Ti3Mo3Sb2 in R32, #155
functional: hybrid DFT (HSE06)
density of electronic states g(E) within roughly 0.2 eV on either side of the Fermi level: 0.316 states/eV per atom

Ag3Cu2In in P-6m2, #187
functional: DFT (LDA)
density of electronic states g(E) within roughly 0.2 eV on either side of the Fermi level: 0.231 states/eV per atom

Cr6AlGe in Pm-3, #200, keeping the Mo6AlGe lattice
functional: r²SCAN+SOC
density of electronic states g(E) within roughly 0.2 eV on either side of the Fermi level: 0.829 states/eV per atom

TaMoCN in P-3m1, #164
functional: WC
density of electronic states g(E) within roughly 0.2 eV on either side of the Fermi level: 0.234 states/eV per atom

Sc3Ru2Au in Cmmm, #65
functional: rev-vdW-DF2
density of electronic states g(E) within roughly 0.2 eV on either side of the Fermi level: 0.321 states/eV per atom

Cu3PSe4 (copper selenophosphate) in P-43m, #215
functional: r²SCAN+SOC
density of electronic states g(E) within roughly 0.2 eV on either side of the Fermi level: 0.305 states/eV per atom

LaInAl in P6_3/mmc, #194
functional: rVV10
remark: doubtful
density of electronic states g(E) within roughly 0.2 eV on either side of the Fermi level: 0.624 states/eV per atom

NbV2 in Fd-3m, #227
functional: DFT (PBEsol)
density of electronic states g(E) within roughly 0.2 eV on either side of the Fermi level: 1.468 states/eV per atom
arithmetic mean of the Voigt and Reuss shear moduli: 28.73 GPa
aggregate Young's modulus Y (VRH): 82.23 GPa
C11: 236.0 GPa
C12: 181.0 GPa
C44: 29.56 GPa